Computed values

Compound; Symmetry; System; Method; Result
DyMn3CoC; P6/mmm; -; PBE; ΔHf -0.07 eV/atom
Cd2Hg2Cl3I5; Pmm2; +2% biaxial strain in the (001) plane; HSE06@PBE; computed lowest direct band-gap energy E_dir 2.071 eV
HfRe2; #194; -; WC; near-Fermi-level density of states (DOS, window half-width ≈ 0.4 eV) 0.873 states/eV per atom
Zn2SiGeP4; #7; -; PBEsol; average volume per atom 19.2 Å³/atom